{"formula": "freestanding (010)-oriented Hf₀.₅Zr₀.₅O₂ thin film 6 cation layers thick, cut from the ferroelectric orthorhombic Pca2_1 phase", "case": "polar axis c, Hf and Zr in alternate planes, 2×1 cell, bare, doped with 2 La for Hf and 1 O vacancy per 53 Å² cell, dopants in the outermost cation layer", "xc": "r²SCAN on r²SCAN+rVV10 geometries", "remark": "not checked against measurements; includes a lasting rearrangement of the host", "solution energy E_sol of La from hexagonal La₂O₃, with release of monoclinic HfO₂ [eV per La]": -0.612, "change in vacuum-level offset upon doping (face nearer the dopants minus far face) [eV]": -2.22}
{"formula": "freestanding (001)-oriented ZrO₂ thin film 6 cation layers thick, cut from the ferroelectric orthorhombic Pca2_1 phase", "case": "polar c axis, 1×2 supercell, 2 OH⁻ adsorbed on the positive surface and as many H⁺ on the negative, 2 La substituting for Zr and 1 O vacancy, all per 53 Å² cell, dopants in the central layers", "xc": "PBEsol on r²SCAN+rVV10 geometries", "remark": "not checked against measurements; the doped film is only metastable; includes a rearrangement of a face", "solution energy E_sol of La from hexagonal La₂O₃, with release of monoclinic ZrO₂ [eV per La]": -0.006}
{"formula": "a free-standing (110) film of 6 cation layers cut from rutile (P42/mnm) TiO2", "case": "2×1 cell, bare, doped with 2 La for Ti and 1 O vacancy per 38 Å² cell, dopants in the middle layers", "xc": "LDA on r²SCAN+rVV10 geometries", "remark": "not checked against measurements", "solution energy (taking up hexagonal La2O3 and giving off rutile TiO2) [eV per La]": 0.628, "magnitude of the dopant-induced change in the vacuum potential step across the slab [eV]": 0.52}